r²SCAN predicts that orthorhombic ZrS2 (Pca21) has a hole mass (harmonic mean over directions) of 0.439 m_e.